Computed values

IrNaS₂ in P-3m1 | LDA | me* 0.36 m_0
MoCo2Al in P4/mmm | EAM (force field) (remark: doubtful: it relaxed to a cell whose proportions differ from the given one's by over 8%) | lowest optical phonon frequency at Γ (imaginary shown as negative) 168.9 1/cm
Ga₃NP₂ in I-4m2, (100) facet, 3.6 Å thin film | HSE06 | ionisation energy 5.6 eV
La₄O₉Sr₃ in R3 | PBEsol | volume per atom 18 Å^3/atom